First-principles data

| Crystal | Space group | Theory | Average QTAIM charge of Tl [e] | Average QTAIM charge of Mg [e] | Average QTAIM charge of Te [e] |
|---|---|---|---|---|---|
| Tl<sub>2</sub>MgTe<sub>2</sub> | Ibam | r2SCAN+rVV10 | 0.43 | 1.59 | -1.23 |